Computed values

Compound; Symmetry; Method; Remark; Hole effective mass m_h* harmonically averaged over directions [m0]
Zn5CdS4Te2; Cm; AK13; doubtful; 0.666